1. (CH3)2NNH2(a) → N(CH3)2(a) + NH2(a) on Ru(0001) precovered with 4.9 × 10¹⁴ C2H5/cm², 1.02 nm² surface supercell: optB88-vdW//rev-vdW-DF2 (remark: the same calculation in rev-vdW-DF2 missed its lab check on clean surfaces' barriers; the layer has a lower arrangement that the search missed; the barrier may be too high, as the path starts above the reactants' lowest state; the search may have missed a lower arrangement of the layer) intrinsic activation energy of the surface step, from the adsorbed reactant 0.60 eV, E_TS(covered) − E_TS(clean), both relative to the gas phase 1.10 eV
2. cyclo[C(CH3)CH2CH2CH2CH2]* → cyclo[C(CH3)CH2CH2CH2CH]* + H* on Ir(100): optB88-vdW//rev-vdW-DF2 (remark: the same calculation in rev-vdW-DF2 missed its lab check) intrinsic activation energy of the surface step, from the adsorbed reactant 0.31 eV